Computed values

trigonal La3Ag2Al in P-3m1, no. 164 by r²SCAN → mean La Bader volume 25.4 Å^3, mean Ag Bader volume 30.0 Å^3, mean Al Bader volume 31.8 Å^3
BaNiN in P4/mmm by r²SCAN → mean Ba Bader volume 25.2 Å^3, mean Ni Bader volume 19.1 Å^3, mean N Bader volume 14.1 Å^3
rhombohedral MgSiB in R3m, no. 160 by r²SCAN → mean Mg Bader volume 6.1 Å^3, mean Si Bader volume 14.9 Å^3, mean B Bader volume 21.0 Å^3
orthorhombic Sc3RhGaAl2Si2 in Amm2, no. 38 by r²SCAN → mean Sc Bader volume 11.3 Å^3, mean Rh Bader volume 28.9 Å^3, mean Ga Bader volume 17.1 Å^3, mean Al Bader volume 8.7 Å^3, mean Si Bader volume 27.2 Å^3
monoclinic Cu2RhSeS2 in C2/m, no. 12 by r²SCAN → mean Cu Bader volume 13.2 Å^3, mean Rh Bader volume 14.5 Å^3, mean Se Bader volume 20.4 Å^3, mean S Bader volume 23.2 Å^3
monoclinic CaOsBr6 in C2/m, no. 12 by r2SCAN+rVV10 → mean Ca Bader volume 13.9 Å^3, mean Os Bader volume 15.4 Å^3, mean Br Bader volume 37.4 Å^3
triclinic C20H12ClFO2S in P-1, no. 2 by r2SCAN+rVV10 → mean C Bader volume 10.6 Å^3, mean H Bader volume 6.2 Å^3, mean O Bader volume 16.5 Å^3, mean S Bader volume 15.6 Å^3, mean Cl Bader volume 28.6 Å^3, mean F Bader volume 16.4 Å^3
C13H15F3N2OS in P21 by r2SCAN+rVV10 → mean C Bader volume 9.3 Å^3, mean H Bader volume 6.4 Å^3, mean O Bader volume 18.5 Å^3, mean N Bader volume 17.0 Å^3, mean S Bader volume 15.4 Å^3, mean F Bader volume 15.2 Å^3
AlVO3 in P-1 by r2SCAN+U → mean Al Bader volume 3.2 Å^3, mean V Bader volume 7.8 Å^3, mean O Bader volume 11.9 Å^3
YCoIn4Ga in P4/mmm by r²SCAN → mean Y Bader volume 16.3 Å^3, mean Co Bader volume 15.4 Å^3, mean In Bader volume 23.0 Å^3, mean Ga Bader volume 23.5 Å^3
rhombohedral Tb7NiI12 in R-3, no. 148 by r2SCAN+rVV10 → mean Tb Bader volume 19.0 Å^3, mean Ni Bader volume 30.7 Å^3, mean I Bader volume 45.9 Å^3
monoclinic Rb3LaPu2S6 in C2/m, no. 12 by r2SCAN+rVV10 → mean Rb Bader volume 28.1 Å^3, mean La Bader volume 21.4 Å^3, mean Pu Bader volume 21.0 Å^3, mean S Bader volume 33.5 Å^3
cubic La4MgSn12 in Im-3m, no. 229 by r²SCAN → mean La Bader volume 24.2 Å^3, mean Mg Bader volume 6.6 Å^3, mean Sn Bader volume 30.4 Å^3
cubic MgNi4Au in F-43m, no. 216 by r²SCAN → mean Mg Bader volume 5.3 Å^3, mean Ni Bader volume 12.6 Å^3, mean Au Bader volume 20.5 Å^3
tetragonal W5NiIr4 in P4/mmm, no. 123 by r²SCAN → mean W Bader volume 13.4 Å^3, mean Ni Bader volume 12.2 Å^3, mean Ir Bader volume 16.5 Å^3
orthorhombic Sr2Zn3Ge in Pmm2, no. 25 by r²SCAN → mean Sr Bader volume 20.7 Å^3, mean Zn Bader volume 25.8 Å^3, mean Ge Bader volume 31.2 Å^3
monoclinic LaHfZrN3 in P2_1/m, no. 11 by r²SCAN → mean La Bader volume 18.7 Å^3, mean Hf Bader volume 12.4 Å^3, mean Zr Bader volume 12.5 Å^3, mean N Bader volume 13.4 Å^3
tetragonal Ni6InBi in P4/mmm, no. 123 by r²SCAN → mean Ni Bader volume 12.1 Å^3, mean In Bader volume 14.2 Å^3, mean Bi Bader volume 17.7 Å^3
tetragonal AgCu2GeS4 in I-42m, no. 121 by r²SCAN → mean Ag Bader volume 20.4 Å^3, mean Cu Bader volume 13.5 Å^3, mean Ge Bader volume 13.3 Å^3, mean S Bader volume 23.4 Å^3
MoMnCo2 in Fm-3m by r²SCAN → mean Mo Bader volume 14.6 Å^3, mean Mn Bader volume 10.9 Å^3, mean Co Bader volume 12.6 Å^3
La2Mg4RhPd in Amm2 by r²SCAN → mean La Bader volume 26.6 Å^3, mean Mg Bader volume 12.5 Å^3, mean Rh Bader volume 42.9 Å^3, mean Pd Bader volume 40.9 Å^3
orthorhombic NiIr6Ga5 in Immm, no. 71 by r²SCAN → mean Ni Bader volume 9.7 Å^3, mean Ir Bader volume 17.6 Å^3, mean Ga Bader volume 9.6 Å^3
tetragonal La2PtAu3Ge4 in P-4m2, no. 115 by r²SCAN → mean La Bader volume 22.1 Å^3, mean Pt Bader volume 22.9 Å^3, mean Au Bader volume 23.5 Å^3, mean Ge Bader volume 17.3 Å^3
tetragonal Ba4PdGa4 in P4_2/nmc, no. 137 by r²SCAN → mean Ba Bader volume 33.3 Å^3, mean Pd Bader volume 24.7 Å^3, mean Ga Bader volume 33.3 Å^3